Simulation summary

Formula & Space group & Functional & Remark & Highest optical phonon frequency at Γ [cm⁻¹] \\
\hline
tetragonal ScPS$_4$ & P4/nbm, #125 & r2SCAN+D4 & without LO-TO splitting & 578 \\
NaAgSc2S4 & C2/m & DFT (r2SCAN) & without LO-TO splitting & 327 \\